First-principles data

TeSe3O8 (Pm), +2% uniaxial strain along [010]; rev-vdW-DF2; optical transition energy (median): 6.063 eV; total energy per atom referenced to zero strain: 1.727 meV/atom; axial stress under uniaxial loading (tensile positive): 2.121 GPa
ordered Hf<sub>0.25</sub>Zr<sub>0.75</sub>O<sub>2</sub> (I-42m, #121); r2SCAN meta-GGA; optical transition energy (median): 8.845 eV
2H delafossite silver aluminum oxide, -1.2% biaxial strain in the (11-20) plane; MS0; optical transition energy (median): 5.134 eV; total energy per atom referenced to zero strain: 4.799 meV/atom; ⟨σ<sub>∥</sub>⟩ (tension positive): -5.484 GPa
WTeO<sub>6</sub> (R-3, #148); HSE06 hybrid DFT; optical transition energy (median): 6.873 eV
SrP<sub>3</sub> (C2/m, #12); mBJ; optical transition energy (median): 4.609 eV
BaSrAgBi (F-43m); HSE06 hybrid DFT; optical transition energy (median): 0.938 eV
β-HfBaP<sub>2</sub>O<sub>8</sub>; r2SCAN meta-GGA; optical transition energy (median): 11.97 eV
ScKFr<sub>2</sub>Cl<sub>6</sub> (Fm-3m, #225); DFT (PBEsol); optical transition energy (median): 9.252 eV; Poisson's ratio ν<sub>H</sub> in the Hill approximation: 0.303; isotropic aggregate V<sub>P</sub>: 2.852 km/s; transverse elastic wave velocity in the polycrystal: 1.515 km/s; θ<sub>D</sub>^el: 158.7 K